{"formula": "NiPtSi2 (nickel platinum silicide)", "sg": "P2_1/m, No. 11", "xc": "PBEsol + SOC", "resistivity at 300 K [μΩ cm]": 22}
{"formula": "intermetallic TmPdSn", "sg": "P-62m, No. 189", "xc": "r²SCAN", "resistivity at 300 K [μΩ cm]": 38}